FrBrCl3 in P1, neutral Cl vacancy (site 1 of 6), 30-atom cell, from the pure elements by optB86b-vdW (remark: doubtful: it includes the strain energy of another functional's geometry) → E_form 1.4 eV
tetragonal Ge3RuSr(100) in I4mm, no. 107, thickness t = 11.1 Å by DFT-r2SCAN → specific surface energy 0.9 J m-2
Heusler Co2GaMn, substitutional Ir on the Ga site (Ir_Ga), sublattice concentration 1/8 by DFT-PBEsol → mean density of states in a window of roughly ±0.4 eV centred on E_F 0.750 states/eV per atom, spin polarisation of the electronic states near the Fermi level 36.68 %, cell spin magnetic moment 36.2 μ_B, maximum spin magnetic moment on a single atom 2.704 μ_B
tetragonal H6NO4P in I-42d, no. 122, substitutional Si on the P site (Si_P), sublattice concentration 1/4 by DFT-HSE06 (remark: doubtful: it includes the strain energy of another functional's geometry) → energy of substitution 1.5 eV
Ca6SbP5 in P31m by DFT-r2SCAN → formation energy -1.2 eV atom⁻¹
TiGe3O8 in Pmmm, Sb substituting for Ge (site 2 of 3), 1 in 9 by DFT (LDA) (remark: doubtful) → cell spin magnetic moment 0.000 μ_B, maximum spin magnetic moment on a single atom 0.000 μ_B
tetragonal In2MgSc3(110) in P4/mmm, no. 123, thickness t = 5.0 Å by DFT (LDA) → WF 4.2 eV
hexagonal Be2Hf(11-20) in P6/mmm, no. 191, thickness t = 3.8 Å by DFT-PBEsol → WF 4.3 eV
hexagonal scandium antimonide(11-20) in P6_3/mmc, no. 194, thickness t = 8.2 Å by DFT-HSE06 → computed smallest valence-to-conduction band gap at the same k-point 0.728 eV
monoclinic NiPd2Rh7 in C2, no. 5 by DFT-r2SCAN → computed band gap 0.0 eV
CsKPdH4 in I-4m2, Ba substituting for Cs, 1 in 4 by rVV10 → energy of substitution -0.8 eV
YGa6 in P4/nbm, neutral Ga interstitial, 28-atom cell, Ga-rich by DFT-PBEsol (remark: doubtful) → E_form 1.3 eV
cubic Ca2NiO4 in Fd-3m, no. 227 by DFT-r2SCAN → ν_H 0.317, polycrystalline longitudinal elastic wave velocity v_l 7.246 km/s, S-wave velocity of the polycrystalline material 3.748 km/s, θ_D from the mean sound velocity 527.0 K
tetragonal AuNi3 in I4/mmm, no. 139, substitutional Li on the Ni site (Li_Ni) (site 1 of 2), 16.7% Li doping by DFT-r2SCAN → mean density of states in a window of roughly ±0.4 eV centred on E_F 0.885 states/eV per atom, spin polarisation of the electronic states near the Fermi level -64.99 %, cell spin magnetic moment 3.058 μ_B, maximum spin magnetic moment on a single atom 0.651 μ_B
tetragonal Mg2Rh2Sr in I4/mmm, no. 139 by SevenNet-0 (machine-learned potential) → C44 18.54 GPa, ν_H 0.393
tetragonal Cu2GaMn in P4/mmm, no. 123, neutral antisite Mn on the Cu sublattice (Mn_Cu), 32-atom supercell, referenced to the pure elements by DFT-r2SCAN → E_form 0.1 eV
monoclinic ordered SnS0.5Se1.5 in Cm, no. 8 by HSE06+D3 → avg. interlayer spacing 6.291 angstrom
trigonal CdPb2STe2(11-20) in P-3m1, no. 164, thickness t = 10.8 Å by DFT-HSE06 → avg. NN distance r_NN 2.797 angstrom, film thickness (nucleus to nucleus) 9.034 angstrom, shortest interatomic distance 2.693 angstrom
orthorhombic AsAu2RbS4 in I222, no. 23 by DFT-PBEsol → directionally averaged hole effective mass (harmonic mean) 0.591 m0, Hill-averaged shear modulus G_H 6.11 GPa, E_VRH 16.40 GPa, ν_H 0.342, polycrystalline longitudinal elastic wave velocity v_l 2.172 km/s
HfNi7As2 in I4/mmm, (100) surface, 5.6 Å film by DFT (LDA) (remark: doubtful: it includes the strain energy of another functional's geometry) → specific surface energy 2.3 J m-2
PtNb2S4Se2 in C2/m by vdW-DF3-opt1 → cell volume per atom 20 A^3/atom
trigonal I6NbV in P-31m, no. 162, neutral interstitial I (I_i), periodic cell with 24 atoms by r²SCAN+D3(BJ)-ATM (remark: doubtful: the moment doesn't fit the electron count, so bands are partly filled on this k-mesh) → cell spin magnetic moment 5.205 μ_B, maximum spin magnetic moment on a single atom 2.483 μ_B
orthorhombic ordered Ba0.75Ca0.25S in Cmmm, no. 65 by DFT-r2SCAN → θ_D from the mean sound velocity 281.9 K
orthorhombic GePdS in Pca2_1, no. 29, substitutional P on the Ge site (P_Ge), sublattice concentration 1/8 by DFT-r2SCAN → energy of substitution 0.3 eV